{"compound": "ScSbO4", "space_group": "P2_1/c", "method": "WC", "mean electron effective mass [m_e]": 0.45}
{"compound": "Mg2STe", "space_group": "P3m1", "system": "-3% uniaxial strain along [0001]", "method": "PBEsol", "energy relative to the unstrained cell [meV/atom]": 3.385, "uniaxial stress, positive in tension [GPa]": -1.243}
{"compound": "Hf3TiN3", "space_group": "R3m", "method": "r2SCAN+D3(BJ)-ATM", "formation energy [eV/atom]": -1.66}
{"compound": "In2PAs", "space_group": "R3m", "system": "+2% biaxial strain in the (0001) plane", "method": "PBEsol", "remark": "without LO-TO splitting", "highest zone-center phonon frequency [cm-1]": 313}
{"compound": "SrRhGa", "space_group": "P4/nmm", "system": "+0.75% biaxial strain in the (001) plane", "method": "HSE06", "remark": "without LO-TO splitting", "highest zone-center phonon frequency [cm-1]": 227}
{"compound": "Cs2I2S5O", "space_group": "Cm", "method": "HSE06", "remark": "doubtful", "hole mass (harmonic mean over directions) [m_e]": 1.426}
{"compound": "MgZn5O6", "space_group": "P-3m1", "system": "+1% uniaxial strain along [0001]", "method": "WC", "calculated smallest direct gap [eV]": 1.252}
{"compound": "VAu4", "space_group": "I4/m", "method": "PBEsol", "remark": "not the ground state", "volume [Å³/atom]": 16.3}